Calculations on the (001) facet of tetragonal aluminum phosphide in P4₂/mnm, #136 (15.6 Å thick film) with DFT (PBEsol) yield an ionization potential of 5.55 eV. With HSE06 hybrid DFT, we obtain for the (110) surface of BaMgH4 in Cmcm (7.9 Å film) an ionization potential of 3.96 eV. Calculations on the (11-20) facet of trigonal YInSnBr₆ in P312, #149 (7.4 Å thick film) with DFT (PBEsol) yield an ionization potential of 6.12 eV. Calculations on a (100) film of Rb2AuCuTe2 (about 8 Å thick (on the ordered crystal's own axes)) with r2SCAN meta-GGA yield an ionization potential of 3.53 eV. Calculations on a 2D form of orthorhombic Ga₂TeSe in Pnma, #62 (2 monolayers) with r²SCAN+D3(BJ) yield an ionization potential of 5.36 eV. Calculations on the (100) facet of orthorhombic KPbF₂Br in Cmcm, #63 (11.9 Å thick film) with DFT (PBEsol) yield an ionization potential of 6.24 eV. With r2SCAN meta-GGA, we obtain for the (100) surface of CsCNSe in Pnma (8.1 Å film) an ionization potential of 5.52 eV. Calculations on the (100) surface of Rb2N3I in P4/mbm (6.2 Å film) with MS1 yield an ionization potential of 5.28 eV. With HLE16, we obtain for the (100) surface of Cd5STe4 in I-4m2 (6.8 Å film) an ionization potential of 6.59 eV. Calculations on a 2D form of In₃GaSe₃S with DFT (PBEsol) (remark: doubtful) yield an ionization potential of 5.92 eV. With DFT-LDA, we obtain for a sheet of LiSnBr3 an ionization potential of 6.68 eV. With r2SCAN meta-GGA, we obtain for the (001) facet of orthorhombic antiperovskite Ba₃SiO (3.7 Å thick film) an ionization potential of 2.08 eV. Calculations on a sheet of Hf3TiS2Se6 in C2/m (2 layers) with HSE06+D3 yield an ionization potential of 6.04 eV. Calculations on a 2D form of trigonal PoBiBr in P3m1, #156 (2 monolayers) with MS2 (remark: doubtful) yield an ionization potential of 4.26 eV. Calculations on the (001) surface of Ba2NiN2 in I4/mmm (18.9 Å film) with HSE06 hybrid DFT yield an ionization potential of 2.16 eV. Calculations on the (010) facet of monoclinic In₂TiF₆ in C2/m, #12 (3.8 Å thick film) with HSE06 hybrid DFT yield an ionization potential of 7.18 eV. With mBEEF, we obtain for the (001) surface of Ba5P4 in Cmce (4.2 Å film) an ionization potential of 1.97 eV. With DFT-LDA, we obtain for a 2D form of monoclinic NaTaOCl₄ in C2/m, #12 (1 monolayer) an ionization potential of 8.08 eV. Calculations on a 2D form of rhombohedral platinum diselenide in R-3m, #166 (1 monolayer) with HSEsol (remark: doubtful: this k-mesh is coarse for a metal) yield an ionization potential of 6.16 eV. With r²SCAN+rVV10, we obtain for the (110) facet of monoclinic Ba₂Nb₂O₇ in C2/m, #12 (6.2 Å thick film) an ionization potential of 6.17 eV. Calculations on the (010) facet of orthorhombic Cd₃ZnS₂Se₂ in Amm2, #38 (5.3 Å thick film) with HSE06 hybrid DFT yield an ionization potential of 5.41 eV. With r2SCAN meta-GGA, we obtain for the (110) surface of LiBaGaP2 in C2/m (7.6 Å film) an ionization potential of 4.03 eV. Calculations on the (11-20) facet of rhombohedral GeSi₆C in R3m, #160 (3.7 Å thick film) with MS-PBEl yield an ionization potential of 5.04 eV. Calculations on a 2D form of triclinic TlAsS₂ in P-1, #2 (1 monolayer) with SG4 yield an ionization potential of 4.78 eV.